Task: estimate the r2SCAN result for a near-interface Si dangling bond backed by three Si, SiO2 on Si(001) (0.7 Å into the Si from interface 2, total charge +1, reaction: Si-H + H in a bond of the channel → bare Si + H2) (remark: one path at one site in one model; the same calculation in HSE06 missed its lab check).
Answer: relative energy of the transition state (zero: isolated neutral dangling bond + gaseous H2 + hole at the top of the Si valence band) 0.68 eV and relative energy of the final state (zero = isolated neutral dangling bond + H2 gas + hole at EV of Si) 0.31 eV